Calculated properties

- clean Ge(001)-2×1, reaction SnH4(g) → SnH3* + H* (dissociative adsorption) at the two atoms of one dimer (bare Ge and bare Ge), 2.56 nm² cell: transition-state theory on rev-vdW-DF2//r²SCAN+rVV10 (remark: r2SCAN+rVV10 missed its lab check on barriers; a barrierless path may exist) log10(rate/s⁻¹) per free site from the gas at 1 Torr, 300 °C 3.3, log10(rate/s⁻¹) per free site from the gas at 1 Torr, 400 °C 3.1, log10(rate/s⁻¹) per free site from the gas at 1 Torr, 500 °C 3.1, base-10 logarithm of the rate constant (s⁻¹) at 300 °C, with the adsorbed state as the initial state 10.1, base-10 logarithm of the rate constant (s⁻¹) at 400 °C, with the adsorbed state as the initial state 10.4, base-10 logarithm of the rate constant (s⁻¹) at 500 °C, with the adsorbed state as the initial state 10.6
- amorphous SiO2 with 1.4 free OH per nm², etch step (*O)2SiF2 + HCl(g) → (*O)SiClF2 + *OH (HCl breaking the Si-O back bond; once the site has reacted with 1 HF), at the Si that starts bonded to F at 1.58, F at 1.58, O at 1.59 and O at 1.61 Å, whose 1.59 Å bond breaks, 1.45 nm² cell: transition-state theory on r²SCAN+rVV10 (remark: this method missed its lab check on barriers; one patch of a glass that a learned potential made; one site of one small amorphous model; the surface is metastable, as it has a lower form) log10(r/s⁻¹) for barrier crossing per vacant site from the gas at 1 Torr and 25 °C -16.2, log10(r/s⁻¹) for barrier crossing per vacant site from the gas at 1 Torr and 250 °C -8.6, log10(r/s⁻¹) for barrier crossing per vacant site from the gas at 1 Torr and 600 °C -4.5, log10 of the forward rate constant (s⁻¹) at 25 °C, starting from the adsorbed reactant -12.3, log10 of the forward rate constant (s⁻¹) at 250 °C, starting from the adsorbed reactant -2.2, log10 of the forward rate constant (s⁻¹) at 600 °C, starting from the adsorbed reactant 3.1